According to RPBE, a near-interface Si dangling bond with three O neighbours in SiO2/Si(001) (model 2) (2.6 Å into the amorphous SiO2 from interface 1, total charge 0, reaction: Si• + HF → Si-F + H) (remark: one path at one site in one model; the released atom ends up bonded, not free; the reactants have a lower arrangement; not checked against measurements) has an energy of the initial state relative to the neutral dangling bond alone and HF in the gas of 0.68 eV.